According to rev-vdW-DF2, YGe₂SbTe₅ (space group No. 156) (P = 2 GPa) has a theoretical smallest direct gap of 0.429 eV.